First-principles data

At the MS-B86bl level, Pb₆Sn₆S₈Te₃Se (space group Cm) (remark: doubtful: it includes the strain energy of another functional's geometry) shows a Pb₃Sn₃S₄Se₂–Pb₃Sn₃S₄Te₂ mixing energy (P3m1 endmembers as reference) of 3.126 meV per atom. According to LDA, Pb3Sn3S4TeSe (space group Cm) (remark: doubtful: it includes the strain energy of another functional's geometry) has a Pb₃Sn₃S₄Se₂–Pb₃Sn₃S₄Te₂ mixing energy (P3m1 endmembers as reference) of 4.649 meV per atom.